| Compound | Space group | Method | Result |
|---|---|---|---|
| SnAgY2 | Amm2, #38 | r²SCAN | Re(ε) at 633 nm -0.98; Im(ε) at 633 nm 15 |
| Al5AgPtSr | Imm2, #44 | r²SCAN | ε2^inter(3 eV) 15; ε2^inter(5 eV) 4.8 |
| ZnPd4Ca2Sb3 | P-4m2, #115 | r²SCAN | L* value 78; CIE 1976 a* coordinate -2; b* (CIELAB color) 13; C*ab 13 |
| C5H2F2N2O3 | P2_1/c, #14 | r2SCAN+rVV10 | electron effective mass at 6° from the a axis 2.2 m_0; electron effective mass along [010] 3.1 m_0; electron effective mass in a direction tilted 6 degrees from the perpendicular to the ab plane 14 m_0 |
| A-type Lu2O3 | P-3m1 | r²SCAN | minimum lutetium–oxygen bond distance d_min 2.14 angstrom |
| Ni2Li3F7 | Cmc2_1, #36 | HSE06 | theoretical direct gap Eg^dir 6.36 eV |
| Ru2Ni7La3 | R-3m, #166 | r²SCAN | unscreened free-electron (Drude) plasma energy 1.94 eV; unscreened plasma energy (minimum over polarisation directions) 1.77 eV; lowest plasmon excitation energy 11.92 eV; plasmonic quality factor −ε1/ε2 at 633 nm 0.10; percentage of solar radiation absorbed by an opaque slab 37 %; light transmittance τv of a 10 nm layer 16 % |
| La2Rh5Cu5 | Pmmm | r²SCAN | reflectance at 450 nm 56 %; reflectance at 550 nm 61 %; reflectance at 633 nm 64 %; reflectance at 650 nm 65 % |
| AlCu2Y | Fm-3m, #225 | r²SCAN | minimum copper–aluminum bond distance d_min 2.78 angstrom; minimum yttrium–copper bond distance d_min 2.78 angstrom |
| Ta3TeI4Cl3 | P3m1 | r2SCAN+rVV10 | hole effective mass mh* in the (001) plane 9.3 m_0; hole effective mass along c 10 m_0 |
| C20H16CoN6O10 | P-1, #2 | r2SCAN+rVV10 shifted to the HSE06 gap | long-wavelength refractive index 1.76; electronic contribution to the dielectric constant 3.10; n at 589 nm 1.80; optical anisotropy Δn in the long-wavelength limit 0.405; Δn(589 nm) 0.446; Abbe number Vd 29 |
| Rh3Ni3Ti2 | Pmmm, #47 | r²SCAN | DOS at EF 0.46 per eV per atom |
| C13H14Cl2N2Pb | P2_1/m, #11 | r2SCAN+rVV10 | hole DOS mass mdh 8.7 m_0; effective DOS Nv (T = 300 K) 6.4e+20 cm^-3; energy spacing of the two uppermost valence bands 0.00 eV |
| Ru3AmBa4O12 | C2/m, #12 | r²SCAN | net magnetization 0.00 μB/atom |
| BiAcCs2Se4 | P2/m, #10 | r2SCAN+rVV10 | average electron effective mass 0.36 m_0 |
| GaRhFe2 | F-43m, #216 | r²SCAN | NN Fe–Fe separation 2.55 angstrom; minimum iron–gallium bond distance d_min 2.55 angstrom; minimum iron–rhodium bond distance d_min 2.55 angstrom |
| selenium tetrafluoride | P2_12_12_1, #19 | r2SCAN+rVV10 | effective mass of electrons along the crystallographic c axis 1.8 m_0; electron effective mass along [010] 3.9 m_0; electron effective mass along a 5.9 m_0 |
| AlZn2Sc2 | P4/mbm, #127 | r²SCAN | formation enthalpy -0.42 eV atom⁻¹ |
| NbGdSrBaO6 | P-1, #2 | r²SCAN | E_above_hull 13 meV atom⁻¹; cohesive energy (E_coh) 6.46 eV atom⁻¹; ρ 6.37 g/cc |
| FeCuSe4 | P2/m, #10 | r²SCAN | formation enthalpy -0.21 eV atom⁻¹ |
| silver pyrosilicate | P2/c, #13 | r²SCAN | minimum silicon–oxygen bond distance d_min 1.62 angstrom; minimum silver–oxygen bond distance d_min 2.18 angstrom |
| FrAm(SeO4)2 | P-1 | r²SCAN | local magnetic moment on Am 5.43 μB |
| WYN3 | C2/c, #15 | r²SCAN | 11 component of the elastic stiffness tensor in Voigt notation 117 GPa; 12 component of the elastic stiffness tensor in Voigt notation 42.7 GPa; 13 component of the elastic stiffness tensor in Voigt notation 67.3 GPa; 22 component of the elastic stiffness tensor in Voigt notation 94.0 GPa; 23 component of the elastic stiffness tensor in Voigt notation 44.5 GPa; 33 component of the elastic stiffness tensor in Voigt notation 263 GPa |
| LaYCu4Sn4 | P4mm | r²SCAN | 3d orbital population per Cu atom (occupied states) 9.7; occupied Cu 3d band centre relative to EF -3.41 eV; 5s orbital population per Sn atom (occupied states) 1.4; occupied Sn 5s band centre relative to EF -7.75 eV; 5p orbital population per Sn atom (occupied states) 3.1; occupied Sn 5p band centre relative to EF -3.07 eV |